DFT results

Task: estimate the MACE-MPA-0 (machine-learned potential) result for MgSmPd4In2 in R-3m.
Answer: modulus of rigidity (Hill average) 21.35 GPa, VRH Young's modulus 59.44 GPa, elastic stiffness coefficient c11 147.9 GPa, elastic stiffness coefficient c12 72.83 GPa, elastic stiffness coefficient c13 73.47 GPa and elastic stiffness coefficient c33 104.7 GPa

Q: What does DFT-LDA give for Mg3WAu12 in P4/mmm?
A: The calculated band gap is 0.00 eV.